Calculated properties

Formula  Symmetry  System  Method  Remark  Result
the gas-phase dissociative ionization e⁻ + SbMe2(NHMe) → SbMe(NHMe)⁺ + CH3 + 2 e⁻  -  -  CCSD(T)//ωB97X-D3(BJ)  not checked against measurements  thermochemical threshold energy at 0 K 8.96 eV
amorphous In-Ga-Zn oxide (In:Ga:Zn = 5:1:3)  -  O atom (bonded to 2 In and 2 Zn; 3.16 Å from the defect) at an O vacancy holding one H (charge +1; as H on metal; the missing O was bonded to 3 In and 1 Zn; nearest metals In at 1.9 Å, In at 2.5 Å, In at 2.5 Å, Zn at 2.6 Å and In at 3.3 Å)  LAK on r2SCAN geometries  such values missed their lab check; a learned potential made the glass; includes a lasting rearrangement of the glass  quadrupole coupling C_Q of ¹⁷O -1.74 MHz
the gas-phase dissociation Ti(OtBu)2 → Ti(OtBu) + OtBu  -  -  r2SCAN-D4//ωB97X-D3(BJ)  not checked against measurements; a ground state's spin is unsure  bond dissociation energy at 0 K 5.21 eV
the gas-phase dissociation TaMe2⁺ → TaMe⁺ + CH3  -  -  ωB97M-V//ωB97X-D3(BJ)  not checked against measurements  dissociation energy at 0 K 3.40 eV
bare monoclinic HfO2(-111)  -  band of the Mo-O stretch of O bonded to Hf and Mo (the lower in wavenumber of 2 such; one mode per cell) at the reacting site after the step MoO2Cl2 → MoO2Cl* + Cl*, 1.3 nm² cell  rev-vdW-DF2  such values missed their lab check in r2SCAN+rVV10; the product may have lower forms  harmonic wavenumber 819 cm-1
Pt2Al3  P-3m1, trigonal  V_Pt–V_Al complex  DFT (PBEsol)  the same calculation in r2SCAN missed its lab check on diffusion in compounds; a lower path may exist  migration barrier (in the basal plane) 1.51 eV; activation energy of diffusion, formation plus migration (in the basal plane, stoichiometric crystal at 300 °C) 4.42 eV; migration barrier (along c) 2.13 eV; activation energy of diffusion, formation plus migration (along c, stoichiometric crystal at 300 °C) 5.04 eV
gas-phase dissociative ionization e⁻ + ZrCp2Cl2 → ZrCp2Cl + Cl⁺ + 2 e⁻  -  -  r2SCAN-D4//ωB97X-D3(BJ)  not checked against measurements  thermochemical threshold energy at 0 K 17.40 eV
anatase TiO2  I41/amd, tetragonal  oxygen–titanium divacancy, charge -2, atom: Ti with 5 O at 1.78 to 1.95 Å, 2.2 Å from the defect  r2SCAN ΔSCF  such values missed their lab check, which had only other elements; HSE06 may give another structure  core-level Ti 2p binding-energy shift (relative to the perfect crystal) -0.52 eV; initial-state part of the Ti 2p shift (relative to the perfect crystal) -0.73 eV; final-state (screening) part of the Ti 2p shift (relative to the perfect crystal) 0.21 eV
Si(110) with one H on every top Si atom after H→F exchange of 7.2 per nm²  -  cell area 1.25 nm²  r2SCAN+rVV10  from a provisional projection  mean ICOHP of the intact back bonds to Si before the modification (surface Si bonded to 1 F of the added atoms) -5.56 eV; mean ICOHP of the intact back bonds to Si after the modification (surface Si bonded to 1 F of the added atoms) -5.73 eV
ZnInGaO4  R3m  As on Ga's site  r2SCAN meta-GGA  this charge state isn't settled  distance from the As atom to its nearest neighbour, O (charge +2) 1.77 Å; displacement of the As atom from the lattice site (charge +2) 0.01 Å; distance from the As atom to its nearest neighbour, O (charge 0) 1.98 Å; displacement of the As atom from the lattice site (charge 0) 0.04 Å
Cu2O(100) slab with 5.6 bridge-bonded OH per nm² (native Cu oxide model)  -  reaction O-H* + MoCl5 → O-MoCl4* + HCl at a full inhibitor layer of butanethiol (bound by BuSH + OH* → C4H9S* + H2O; 5.6 per nm²), less one molecule per cell,, supercell area of 1.43 nm²  HSE06-D3(BJ)//r2SCAN+rVV10  not checked against measurements; its electronic state is in doubt  transition-state energy (relative to the separated reactants) -0.38 eV; activation barrier (from the adsorbed state) 1.24 eV; shift of the transition-state energy by the inhibitor (inhibited less uninhibited surface, each at its best site) 1.63 eV; reaction energy (from the separated reactants to the adsorbed products) -0.69 eV
methylated amorphous SiO2 as a model for SiOCH, with 2.8 Si–CH3 nm⁻² and 1.4 OH nm⁻²  -  reaction O-H* + RuCp2 → O-Ru(C5H5)* + CpH (RuCp2 = bis(cyclopentadienyl)ruthenium) at a full inhibitor layer of (dimethylamino)trimethylsilane (bound by SiMe3(NMe2) + H* → SiC3H9* + C2H7N; 0.7 per nm²), at a gas pressure of 10 Pa, in a 1.45 nm² simulation cell  transition-state theory on ωB97M-V//r2SCAN+rVV10  not checked against measurements; one patch of a glass that a learned potential made; the slab may have a lower form; with estimated vibrations  Arrhenius activation energy of the reaction from the adsorbed state (250 °C) 2.76 eV; log10 of the rate constant of the reaction from the adsorbed state in s⁻¹ (250 °C) -14.5; log10 of the reverse rate constant in s⁻¹ (250 °C) 6.0; Arrhenius activation energy of desorption of the gaseous product (250 °C) 1.17 eV; log10 of the rate constant of desorption of the gaseous product in s⁻¹ (250 °C) 7.3; log10 of the reaction probability per collision (250 °C) -25.3
amorphous Ga2O3  -  Ga atom (with a share of the trapped electrons; neighbours O at 1.85, 1.93 and 1.99 Å; nearest metal Ga at 2.47 Å; 1.46 Å from the defect) at an O vacancy holding one H (charge -1; as H on metal; the missing O was bonded to 4 Ga; nearest metals Ga at 1.2 Å, Ga at 1.5 Å, Ga at 3.2 Å, Ga at 3.4 Å and Ga at 3.4 Å)  r2SCAN meta-GGA  a learned potential made the glass; metals trap two of the electrons, and in HSE06 such forms are almost never as stable as charge +1  gain of s electrons in the atom's sphere (relative to the same atom without the defect) 0.08
[Ta(C6H5O)(OH)4(H2O)] species in an aqueous medium  -  octahedral, singlet, ligand bound by 1 phenolic O; ligand, in any protonation state: phenolate  ωB97M-V/SMD//B3LYP-D4 with no outer waters  -  HOMO energy -8.569 eV; LUMO energy (may be a diffuse state) 0.735 eV; continuum solvation energy -120.9 kJ/mol; dipole moment 8.01 D
6-atom Ru cluster on bare β-Mo2N(001)  -  lowest total energy among the structures sampled, no cluster-surface reaction  r2SCAN+rVV10  this method missed its lab check; a larger cell may hold a lower, longer shape; the slab's magnetism may be an artefact  energy per atom relative to the bulk metal 1.24 eV; binding energy per atom against free atoms (positive if bound) 5.43 eV
2H-WS2 (P63/mmc) with 12.5% of the W atoms replaced by V (2.3×10²¹ cm⁻³)  -  bulk layered material, ordered neutral dopants, lattice constants fixed at pristine r2SCAN+rVV10 values, SOC neglected  HSE06 on r2SCAN+rVV10 geometries  not checked against measurements  mean energy of the second-lowest majority-spin V d level in the conduction band (above the valence band edge) 1.88 eV; bottom of the second-lowest majority-spin V d level in the conduction band (above the valence band edge) 1.65 eV; top of the second-lowest majority-spin V d level in the conduction band (above the valence band edge) 2.33 eV; filling of the second-lowest majority-spin V d level in the conduction band 0.0 %; share on V of the second-lowest majority-spin V d level in the conduction band 49 %
the reaction CH3NH* → CH3* + NH* on Mo(110)  -  -  rev-vdW-DF2  this method missed its lab check  activation barrier from the adsorbed reactant 1.23 eV
α-As2Se3  -  Hf-on-As substitution, site 4e (3 × Se, mean bond length 2.42 Å)  DD-RSH-CAM  -  distance from the Hf atom to its nearest neighbour, Se (charge -2) 2.51 Å; displacement of the Hf atom from the lattice site (charge -2) 0.84 Å; distance from the Hf atom to its nearest neighbour, Se (charge -3) 2.49 Å; displacement of the Hf atom from the lattice site (charge -3) 0.84 Å
NbSi2  P6222  stoichiometric crystal  PBEsol + transition-state theory with r2SCAN vibrations  the same calculation in r2SCAN missed its lab check on diffusion in compounds; a lower path may exist  Arrhenius activation energy at 300 °C of the net-transport (not tracer) diffusivity of Nb (along c) 6.05 eV; log10 of the net-transport (not tracer) diffusivity of Nb in cm²/s at 100 °C (along c) -81.5; log10 of the net-transport (not tracer) diffusivity of Nb in cm²/s at 300 °C (along c) -53.0; log10 of the net-transport (not tracer) diffusivity of Nb in cm²/s at 400 °C (along c) -45.1
an isolated pair of neutral Ga and Rb atoms  -  lowest electronic state found, head-on collision, by centre-of-mass energy  scalar-relativistic Hartree-Fock  not checked against measurements  distance of closest approach (at 1000 eV) 0.608 Å; distance of closest approach (at 3000 eV) 0.4229 Å
clean Cu(111) surface  -  Cl atom (in ClSn; bonded to Sn, and to 2 Cu of the surface) of reacted SnCl4 (split into Cl2Sn (on Cu) and 2 × Cl (on Cu)), adsorbate coverage of 1.14 per nm²  r2SCAN on r2SCAN+rVV10 geometries  other products may be lower  Bader charge of Cl (ground state) -0.58 e; Bader charge of Cl (with the core hole, counting its charge) -0.04 e; adsorbate's gain of Bader electrons with the core hole (which overstates the charge transfer) 0.66
Ta  Im-3m, cubic  Cl interstitial defect, most stable position, Cl coordination: 6 Ta, Cl source: Cl2(g)  PBEsol on rescaled r2SCAN geometries  not checked against measurements  solution energy (without zero-point energy) 1.59 eV; solution energy (with zero-point energy from r2SCAN) 1.65 eV
gaseous HfCl3(NH3)  -  name: amminetrichlorohafnium  PBE0-D3(BJ)//ωB97X-D3(BJ)  not checked against measurements  vertical ionization energy 6.85 eV; adiabatic ionization energy 5.83 eV; vertical electron affinity 0.60 eV; adiabatic electron affinity 0.83 eV; anion vertical detachment energy 1.12 eV
charge-compensated Y/Ga co-doped polar orthorhombic Hf0.5Zr0.5O2 (Pca2_1) with Y on 6.25% and Ga on 6.25% of cation sites and vacancies on 3.12% of O sites  -  zero pressure, single Hf14Zr14Y2Ga2O62 SQS realization, uniform (no nucleation or domain walls) switching through the tetragonal phase  r2SCAN+rVV10  the tetragonal structure is distorted  mean travel of the anions relative to the cations 0.437 Å; effective charge of an anion over its travel -1.96 e